Simulation summary

| Compound | Symmetry | Method | Formation energy from the elements [eV per atom] |
|---|---|---|---|
| rhombohedral Hf2N3Ta | R3m | r²SCAN | -1.7 |
| tetragonal PbRbSc | P4/nmm | r²SCAN | -0.4 |
| LaTaF8 | P422 | r²SCAN | -3.9 |
| Cs2CdO2 | I4/mmm | r2SCAN+rVV10 | -1.2 |